1. PbCdSe2 (space group P4/mmm): MS-B86bl average DOS within approximately ±0.2 eV of the Fermi level 0.151 states/eV per atom, average v_F 6.314 10⁵ m/s
2. AlCaNi2 (space group P4/mmm, No. 123): LDA average DOS within approximately ±0.2 eV of the Fermi level 0.544 states/eV per atom
3. Au2La3Pb4 (space group C2/m, No. 12): HSE06 average DOS within approximately ±0.2 eV of the Fermi level 0.395 states/eV per atom
4. AlFe2Hf (space group Fm-3m, No. 225), +1% uniaxial deformation along [110]: PBEsol average DOS within approximately ±0.2 eV of the Fermi level 1.023 states/eV per atom, average v_F 2.071 10⁵ m/s, spin polarisation in the vicinity of the Fermi level -71.89 %, largest local magnetic moment (spin contribution) 0.515 μ_B, strain energy per atom 1.079 meV per atom, uniaxial stress (+ tensile, − compressive) 2.602 GPa
5. MoTa4Zr (space group Amm2, No. 38): PBEsol average DOS within approximately ±0.2 eV of the Fermi level 1.327 states/eV per atom
6. AgAuK2Te2 (space group P-6m2, No. 187): WC average DOS within approximately ±0.2 eV of the Fermi level 0.030 states/eV per atom
7. MgZr3Ir2NiIn2 (space group Amm2): SOGGA average DOS within approximately ±0.2 eV of the Fermi level 0.619 states/eV per atom
8. TiNb2PtCu6 (space group P4mm): SCAN average DOS within approximately ±0.2 eV of the Fermi level 0.781 states/eV per atom